Q: What does hybrid DFT (HSE06) give for Br2 F4 Ge1 Rb2 (I4/mmm) (+2.25% biaxial strain in the (100) plane, other dimensions held)?
A: The theoretical band gap is 5.30 eV.